DFT results

Crystal	Space group	Case	Theory	Remark	Result
SmMoO4Cl	C2/m	-	DFT-r2SCAN	-	rms atomic displacement of samarium per Cartesian direction at 298 K 0.086 Å; rms atomic displacement of molybdenum per Cartesian direction at 298 K 0.086 Å; rms atomic displacement of oxygen per Cartesian direction at 298 K 0.125 Å; rms atomic displacement of chlorine per Cartesian direction at 298 K 0.145 Å
Sr5Ge2N6	C2/c, No. 15	interstitial N (N_{i})	r2SCAN with HSE06 band edges	further charges may be stable	charge-state transition level (3+/2+) referenced to the VBM 0.49 eV; charge-state transition level (2+/+) referenced to the VBM 0.76 eV